## (001) superlattice composed of the perovskites SrTiO3 and SrZrO3, 3/1 cation-layer sequence, fully relaxed, Pc symmetry, pseudocubic axes ordered a ≤ b
PBEsol results
remark: not checked against measurements; omits the quantum motion that keeps real SrTiO3 non-polar
mean Ti polar displacement along the a axis: 0.094 Å
average b-axis polar displacement of titanium atoms: 0.094 Å
average c-axis polar displacement of titanium atoms: 0.009 Å

## N2H4* → 2 NH2* on CO-precovered Ir(111) (7.8 CO/nm²), supercell area of 1.03 nm²
RPBE//rev-vdW-DF2 results
remark: the layer rearranges into a higher form than its reference, and a lower one may exist; any barrier to entering the layer is left out; the saddle is mainly another motion than the bond's breaking
E_a,app (from the gas-phase reactant): 0.67 eV